Ga1 Sb1 Se4 [P-42c]
functional: EV93
hole effective mass mh* harmonically averaged over directions: 0.740 m₀

BeCd2Te3 (beryllium cadmium telluride) [Cmc21], on the lattice of BeHg2Te3
functional: B1WC
calculated band-gap energy: 2.2 eV